DFT results

orthorhombic Ta3N5, Rh at the Ta position, occupying 8f with 6 N neighbours at an average 2.09 Å by DFT (r2SCAN) (remark: this charge state isn't settled) => distance from the Rh atom to its nearest neighbour, N (charge +6) 1.78 Å, displacement of the Rh atom from the lattice site (charge +6) 0.30 Å, distance from the Rh atom to its nearest neighbour, N (charge +5) 1.82 Å, displacement of the Rh atom from the lattice site (charge +5) 0.24 Å, distance from the Rh atom to its nearest neighbour, N (charge +4) 1.90 Å, displacement of the Rh atom from the lattice site (charge +4) 0.20 Å